cubic BAs (space group F-43m, no. 216), B-site Fe in the core of the 30° B-core Shockley partial, Burgers vector 1/6⟨112⟩, line along ⟨110⟩, glide plane (111), core structure: glide set, with its core atoms paired along the line, one defect per 13.5 Å of line
functional: HSE06 on r2SCAN geometries
remark: not checked against measurements
thermodynamically stable defect charge state at the core, midgap Fermi level: 0.00 e
thermodynamically stable defect charge state in bulk, midgap Fermi level: -1 e
ε(+1/0) − E_VBM,bulk at the core: 0.18 eV
bulk defect level (0/-1) above E_v: 0.58 eV

cubic Si (space group Fd-3m, no. 227), Si-site As at a full 60° dislocation, Burgers vector 1/2⟨110⟩, line along ⟨110⟩, glide plane (111), core structure: glide set, with a 5/7 ring and its core atoms paired along the line, one defect per 15.4 Å of line
functional: HSE06 on r2SCAN geometries
remark: not checked against measurements
thermodynamically stable defect charge state at the core, midgap Fermi level: 1 e
thermodynamically stable defect charge state in bulk, midgap Fermi level: 1 e

Au interstitial in hydrogenated amorphous silicon nitride (a-SiN:H, 20 at.% H), Fermi level at the middle of the band gap
functional: DD-PBE0 on r2SCAN geometries
remark: not checked against measurements; the glass is a bond-switching model; no lower charge was tried; the guest binds to a flaw of the glass in some cells
preferred charge state: 1 e

GaP (space group F-43m), Si on P's site at the Ga core of the perfect 60° dislocation, Burgers vector 1/2⟨110⟩, line along ⟨110⟩, glide plane (111), core structure: glide set, with a 5/7 ring and a single period, one defect per 15.4 Å of line
functional: HSE06 on r2SCAN geometries
remark: not checked against measurements
thermodynamically stable defect charge state at the core, midgap Fermi level: -1 e
thermodynamically stable defect charge state in bulk, midgap Fermi level: -1 e
bulk defect level (0/-1) above E_v: 0.14 eV

an extra Co atom in amorphous Al3O3N, Fermi level at mid-gap
functional: r2SCAN+rVV10 on r2SCAN geometries
remark: not checked against measurements; a learned potential made the glass
preferred charge state: 1 e

extra Ag atom in amorphous SiOₓ with x = 1.5, Fermi level at the middle of the band gap
functional: HSE06 on r2SCAN geometries
remark: not checked against measurements; the glass is a bond-switching model; charge or spin leaves the guest in some cells
preferred charge state: 0.00 e

an extra Mg atom in amorphous HfO2, Fermi level at mid-gap
functional: DD-PBE0 on r2SCAN geometries
remark: not checked against measurements; a learned potential made the glass
preferred charge state: 2 e

interstitial Co in amorphous Y2Si2O7, Fermi level at the middle of the band gap
functional: r2SCAN+rVV10 on r2SCAN geometries
remark: not checked against measurements; a learned potential made the glass
preferred charge state: 2 e

an extra Bi atom in porous organosilicate glass (SiCOH) with two methyl groups to three Si, Fermi level at mid-gap
functional: PBEsol on r2SCAN geometries
remark: not checked against measurements; the glass is a bond-switching model
preferred charge state: 0.00 e

cubic aluminum phosphide AlP (space group F-43m, no. 216), magnesium on the aluminum sublattice at the P-core 30° Shockley partial dislocation, Burgers vector 1/6⟨112⟩, line along ⟨110⟩, glide plane (111), core structure: glide set, with its core atoms paired along the line, one defect per 15.5 Å of line
functional: HSE06 on r2SCAN geometries
remark: not checked against measurements
thermodynamically stable defect charge state at the core, midgap Fermi level: -1 e
thermodynamically stable defect charge state in bulk, midgap Fermi level: -1 e
bulk defect level (0/-1) above E_v: 0.15 eV

SiC (space group P63mc), C on Si's site at the Si core of the basal 30° Shockley partial, 4H polytype, Burgers vector 1/3⟨1-100⟩, line along ⟨11-20⟩, glide plane (0001), core structure: glide set, with its core atoms paired along the line, one defect per 12.3 Å of line
functional: HSE06 on r2SCAN geometries
remark: not checked against measurements
thermodynamically stable defect charge state at the core, midgap Fermi level: 0.00 e
thermodynamically stable defect charge state in bulk, midgap Fermi level: 0.00 e
ε(+2/0) − E_VBM,bulk at the core: 0.94 eV

cubic gallium arsenide GaAs (space group F-43m, no. 216), Cr_Ga at the Ga core of the perfect 60° dislocation, Burgers vector 1/2⟨110⟩, line along ⟨110⟩, glide plane (111), core structure: glide set, with a 5/7 ring and a single period, one defect per 16.0 Å of line
functional: HSE06 on r2SCAN geometries
remark: not checked against measurements
thermodynamically stable defect charge state at the core, midgap Fermi level: -1 e
thermodynamically stable defect charge state in bulk, midgap Fermi level: -1 e
bulk defect level (+1/0) above E_v: 0.09 eV
bulk defect level (0/-1) above E_v: 0.62 eV

interstitial Co in amorphous Ta2O5, Fermi level at the middle of the band gap
functional: PBEsol on r2SCAN geometries
remark: not checked against measurements; a learned potential made the glass
preferred charge state: 2 e

borosilicate glass with four B for every 15 Si, containing one interstitial W atom, Fermi level at the middle of the band gap
functional: r2SCAN
remark: not checked against measurements; the glass is a bond-switching model; no lower charge was tried
preferred charge state: 0.00 e

an extra Co atom in amorphous AlN, Fermi level at mid-gap
functional: r2SCAN
remark: not checked against measurements; a learned potential made the glass
preferred charge state: 1 e

an extra Ag atom in porous organosilicate glass (SiCOH) with two methyl groups to three Si, Fermi level at mid-gap
functional: PBEsol on r2SCAN geometries
remark: not checked against measurements; the glass is a bond-switching model
preferred charge state: 1 e

cubic indium phosphide InP (space group F-43m, no. 216), sulfur on the phosphorus sublattice at the In-core 30° Shockley partial dislocation, Burgers vector 1/6⟨112⟩, line along ⟨110⟩, glide plane (111), core structure: glide set, with its core atoms paired along the line, one defect per 16.7 Å of line
functional: HSE06 on r2SCAN geometries
remark: not checked against measurements
stable q (core site, E_F 65% of the way from VBM to CBM): 1 e
ground-state charge of the defect in bulk material away from the dislocation, Fermi level 65% of the gap above the valence band edge: 1 e

interstitial Rh in amorphous CaMgSi2O6, Fermi level at the middle of the band gap
functional: HSE06 on r2SCAN geometries
remark: not checked against measurements; a learned potential made the glass
preferred charge state: 1 e

an extra Ca atom in amorphous SiOCN with 11% H, Fermi level at mid-gap
functional: DD-PBE0 on r2SCAN geometries
remark: not checked against measurements; the glass is a bond-switching model; no lower charge was tried
preferred charge state: 2 e

an extra Ni atom in amorphous La2Hf2O7, Fermi level at mid-gap
functional: DD-PBE0 on r2SCAN geometries
remark: not checked against measurements; a learned potential made the glass
preferred charge state: 2 e

interstitial Ti in OSG (SiCOH) (a quarter of bridging linkages CH2), Fermi level at the middle of the band gap
functional: HSE06 on r2SCAN geometries
remark: not checked against measurements; the glass is a bond-switching model
preferred charge state: 1 e

interstitial Sn in amorphous Zr2Al2O7, Fermi level at the middle of the band gap
functional: PBEsol on r2SCAN geometries
remark: not checked against measurements; a learned potential made the glass
preferred charge state: 2 e

an extra Fe atom in hydrogenated amorphous silicon nitride (SiN:H) with 20% H, Fermi level at mid-gap
functional: r2SCAN+rVV10 on r2SCAN geometries
remark: not checked against measurements; the glass is a bond-switching model; no lower charge was tried; the guest binds to a flaw of the glass in some cells
preferred charge state: 0.00 e

Ni interstitial in hydrogenated amorphous silicon (a-Si:H, 10 at.% H), Fermi level at the middle of the band gap
functional: PBEsol on r2SCAN geometries
remark: not checked against measurements; a learned potential made the glass
preferred charge state: 0.00 e